With r2SCAN meta-GGA, we obtain for amorphous Al0.58La0.42O0.644N0.571 (remark: a learned potential made the glass) a static dielectric constant of 18.3.
With r2SCAN+rVV10, we obtain for amorphous As21Se79 (remark: a learned potential made the glass) a density of 4.270 g/cm³, a Young's modulus of 12.9 GPa, a mean coordination of 2.20, a mean bond length of 2.396 Å and a formation energy of 0.0300 eV/atom.
With r2SCAN meta-GGA, we obtain for amorphous 77ZnO·23SnO2 (remark: a learned potential made the glass) a static dielectric constant of 12.7.
Calculations on amorphous Si60Ca32Y8 oxynitride with 47% N with r2SCAN meta-GGA (remark: a learned potential made the glass) yield a static dielectric constant of 10.5.
Calculations on amorphous 87TiO2-13Nb2O5 (mol%) with r2SCAN+rVV10 (remark: a learned potential made the glass) yield a density of 4.107 g/cm³, a Young's modulus of 104 GPa, a mean coordination of the cations of 5.71, a mean bond length of 1.949 Å and a formation energy of -3.18 eV/atom.
Calculations on amorphous La53Ti47 oxide with r2SCAN meta-GGA (remark: a learned potential made the glass) yield a static dielectric constant of 23.6.
Calculations on amorphous Si75B25 oxynitride with 19% N with r2SCAN meta-GGA (remark: a learned potential made the glass) yield a static dielectric constant of 4.26.
With r2SCAN meta-GGA, we obtain for amorphous Fe64B21P15 (remark: a learned potential made the glass) a density of 6.788 g/cm³, a mean coordination of 11.4, a mean bond length of 2.423 Å and a formation energy of -0.0833 eV/atom.
Calculations on amorphous 28.4In2O3·50.7ZnO·20.9Ga2O3 with r2SCAN+rVV10 (remark: a learned potential made the glass) yield a density of 6.105 g/cm³, a Young's modulus of 100 GPa, a mean coordination of the cations of 4.85, a mean bond length of 2.041 Å and a formation energy of -1.78 eV/atom.
With r2SCAN+rVV10, we obtain for amorphous C63H37 (density 1.638 g/cm³) (remark: a learned potential made the glass) a Young's modulus of 81.7 GPa, a mean coordination of 3.22, a mean bond length of 1.443 Å, a formation energy of 0.175 eV/atom and a pressure of 1.8 GPa.
Calculations on amorphous Ge17Se48Te35 with r2SCAN with HSE06's shift (remark: a learned potential made the glass; this method failed a lab check: Tauc gap, between like materials) yield a calculated Tauc gap of 0.982 eV.
With r2SCAN with HSE06's shift, we obtain for amorphous Hf0.68Y0.32O1.577N0.175 (remark: a learned potential made the glass) a calculated Tauc gap of 4.26 eV and a refractive index at 633 nm of 2.132.
With r2SCAN with HSE06's shift, we obtain for amorphous Hf68Ti32 oxide (remark: a learned potential made the glass) a calculated Tauc gap of 4.28 eV and a refractive index at 633 nm of 2.180.
Calculations on amorphous Si51H49 (density 1.720 g/cm³) with r2SCAN with HSE06's shift (remark: a learned potential made the glass; this method failed a lab check: refractive index) yield a refractive index at 633 nm of 2.821.
Calculations on amorphous Ge15S85 with a learned potential yield a density of 2.222 g/cm³, a number density of 35.09 atoms/nm³ and a mean coordination of 2.302.
With r2SCAN with HSE06's shift, we obtain for amorphous Sb37Te63 (remark: a learned potential made the glass) a refractive index at 1550 nm of 4.776.
Calculations on amorphous 63.9Ta2O5-21.3TiO2-14.8ZrO2 (mol%) with r2SCAN meta-GGA (remark: a learned potential made the glass) yield a static dielectric constant of 20.0.
Calculations on amorphous Sb34Te58S8 with r2SCAN+rVV10 (remark: a learned potential made the glass) yield a density of 5.663 g/cm³, a Young's modulus of 20.2 GPa, a mean coordination of 2.61, a mean bond length of 2.842 Å and a formation energy of -0.0108 eV/atom.
With a learned potential, we obtain for amorphous Si20Ge13.5Se47.2S19.3 a density of 3.000 g/cm³, a number density of 30.68 atoms/nm³ and a mean coordination of 2.67.
With r2SCAN+rVV10, we obtain for amorphous Sb18Ge16As15Te51 (remark: a learned potential made the glass) a density of 5.584 g/cm³, a Young's modulus of 23.6 GPa, a mean coordination of 2.72, a mean bond length of 2.730 Å and a formation energy of 0.0469 eV/atom.
With r2SCAN meta-GGA, we obtain for amorphous Mo76B24 (remark: a learned potential made the glass) a density of 9.189 g/cm³, a mean coordination of 12.1, a mean bond length of 2.706 Å and a formation energy of 0.0607 eV/atom.
Calculations on amorphous Ge26Te40Se34 with r2SCAN+rVV10 (remark: a learned potential made the glass) yield a density of 4.841 g/cm³, a Young's modulus of 17.2 GPa, a mean coordination of 2.55, a mean bond length of 2.526 Å and a formation energy of -0.0688 eV/atom.
With r2SCAN with HSE06's shift, we obtain for amorphous 61.2HfO2-25Al2O3-13.7ZnO (mol%) (remark: a learned potential made the glass) a calculated Tauc gap of 5.57 eV and a refractive index at 633 nm of 1.934.
With r2SCAN meta-GGA, we obtain for amorphous 48.9SnO2-24.5ZnO-20.2ZrO2-6.4In2O3 (mol%) (remark: a learned potential made the glass) a static dielectric constant of 16.4.